DFT results

HSEsol gives monoclinic ordered Ga₀.₅Al₀.₂₅In₀.₂₅P₀.₇₅As₀.₂₅ [Cm, No. 8] a calculated band gap of 1.8 eV.

PBEsol predicts that the (110) surface plane of tetragonal FeCo₂Pt₅Ni₂ intermetallic [P4/mmm, No. 123] (film thickness 7.6 Å) has a net magnetization of 1.0 μ_B/atom.